RPBE predicts that a TmCo₆Si₄(202̄1) slab (P6̄m2) has an adsorption energy of Cl by RPBE of -1.933 eV.
RPBE predicts that a Ti₆NbRh₅(001) slab (Immm) has an adsorption energy of Cl by RPBE of -2.003 eV.
RPBE predicts that a Ti₃Cu₄Al₂(112̄0) slab (P3̄m1) has an adsorption energy of Cl by RPBE of -1.977 eV.
RPBE predicts that a γ-Ni₂Zn₁₁(110) slab (slab: large) (remark: relaxed again to a volume 9% larger than its try's) has an adsorption energy of Cl by RPBE of -0.81 eV, an adsorption energy of OH by RPBE of -0.11 eV and an adsorption energy of Cl less that of OH by RPBE of -0.701 eV.